r²SCAN+rVV10 gives a film of α-Al(111) on tetragonal LaOBr(001), lattice match 2 (remark: this method failed a lab check: work of separation) a work of separation of 0.254 J/m².